Calculated properties

InSn2 (space group No. 69) by PBEsol => energy of formation 0.00 eV/atom
ZnSiO3 (space group No. 2) by r²SCAN => energy of formation -2.31 eV/atom; vs measured: ZnSiO3 (phase not stated): formation enthalpy -2.612 eV/atom (298 K)
Cu2In2Sb (space group No. 164) by LDA (remark: doubtful: it includes the strain energy of another functional's geometry) => energy of formation 0.12 eV/atom
Al2NP (space group Cm) by SCAN (remark: doubtful: it includes the strain energy of another functional's geometry) => energy of formation -0.99 eV/atom
CrCdInF6 (space group No. 149) by r2SCAN+rVV10 => energy of formation -2.58 eV/atom
GaAlNAs (space group No. 31) by MACE-MPA-0 (machine-learned potential) => energy of formation -0.38 eV/atom
Ge7Si9 (space group P3m1) by N12 => energy of formation 0.04 eV/atom
SrB2O4 (space group Cccm) by r²SCAN => energy of formation -2.83 eV/atom
AgInGa4S4Se4 (space group P-42m) by PBEsol => energy of formation -0.55 eV/atom
3R-Ta2CS2 by HSE06+D3(BJ) => energy of formation -1.15 eV/atom
Ag2Pd3Sn2 (space group No. 160) by PET-OMAD-S (machine-learned potential) => energy of formation -0.34 eV/atom
BaPt2Ga2 (space group No. 139) by vdW-DF2 => energy of formation -0.87 eV/atom
TiSe2Br2 (space group No. 12) by BEEF-vdW => energy of formation -0.98 eV/atom
V6RhSi (space group No. 200) by r²SCAN => energy of formation -0.42 eV/atom
NbCu (space group P63/mmc) by r2SCAN+SOC => energy of formation 0.56 eV/atom
BSeF (space group P3m1) by SOGGA (remark: doubtful: it includes the strain energy of another functional's geometry) => energy of formation -1.28 eV/atom